Compound & System & Functional & Result \\
\hline
pristine fcc Cu & pulled normal to (410) at 0 K with the lateral lattice held and no shear, in its smallest cell, which allows no slip, tension positive & RPBE & σ_n at ε = 0% -0.1 GPa; σ_n at ε = 3% 4.2 GPa; σ_n at ε = 6% 7.8 GPa; σ_n at ε = 9% 10.8 GPa; σ_n at ε = 12% 13.2 GPa; σ_n at ε = 15% 15.0 GPa \\
perfect-crystal IrAl (CsCl structure type) & pulled normal to (112) at 0 K with the lateral lattice held and no shear, in its smallest cell, which allows no slip, tension positive & GGA-PBEsol & σ_n at ε = 31.5% 34.4 GPa; σ_n at ε = 33% 34.3 GPa; σ_n at ε = 36% 34.1 GPa; σ_n at ε = 39% 33.9 GPa \\